Within r²SCAN, C3HfTa2 (P-3m1) is found to have a modulus of rigidity of 226 GPa and a modulus of elasticity of 545 GPa. Li23N23Zr12 (P1) was studied in r²SCAN, where its bulk modulus B_0 equals 135 GPa. Within r²SCAN, He at an interstitial site (He_i) in C3O9Y2 (Amm2) is found to have a change in total magnetic moment of the cell on adding one He atom of 0.00 Bohr magnetons. As3CoMn2 (P63/mmc) was studied in r²SCAN, where its E_f equals -0.37 eV per atom.